We ran r2SCAN on interstitial C at the Σ9 (114)[1-10] symmetric tilt grain boundary in bcc W (one C atom per 0.21 nm² of boundary, pulled along its normal at 0 K with the lateral lattice held, 34-site bicrystal 4.5 Å across at its narrowest with boundaries 13 Å apart) (remark: not checked against measurements) and found that its change in ideal tensile strength relative to the clean grain boundary is 25.4 %.
We ran r2SCAN on substitutional Te at the Σ5(310)[001] symmetric tilt grain boundary in fcc Cu (boundary decorated with one Te atom per 0.20 nm², elongated along its normal at 0 K with the cross-section held fixed, bicrystal cell of 40 sites, smallest width 3.6 Å, interboundary distance 12 Å) (remark: not checked against measurements) and found that its change in ideal tensile strength relative to the clean grain boundary is -41.7 %.
We ran PBEsol on interstitial H at the Σ5 (310)[001] symmetric tilt grain boundary in bcc Mo (one H atom per 0.31 nm² of boundary, pulled along its normal at 0 K with the lateral lattice held, 52-site bicrystal 5.2 Å across at its narrowest with boundaries 13 Å apart) (remark: not checked against measurements) and found that its change in ideal tensile strength relative to the clean grain boundary is -11.9 %.